## interstitial O near the interface of amorphous HfO2 on amorphous InGaZn4O7, 7.1 Å into the amorphous InGaZn4O7 from interface 1, bonded to 1 In + 1 O + 1 Zn at charge 0, bonded to 1 Ga + 1 In + 1 Zn at charge -2
HISS results
remark: one site in one model; shallow levels aren't counted; the defect moves or rebonds away from this site
thermodynamically stable charge state with E_F at the valence band maximum of amorphous InGaZn4O7: 0.00 e
equilibrium defect charge in the n-type limit, E_F = E_C of amorphous InGaZn4O7: -2 e

## tin on the zinc site with added hydrogen near the interface of a-Al2O3 on a-InGaZn4O7, a-InGaZn4O7 side of interface 1, d = 0.3 Å
TASK results
remark: one site in one model; shallow levels aren't counted; its depth differs with its charge
thermodynamically stable charge state with E_F at the valence band maximum of amorphous InGaZn4O7: 3 e
equilibrium defect charge in the n-type limit, E_F = E_C of amorphous InGaZn4O7: 1 e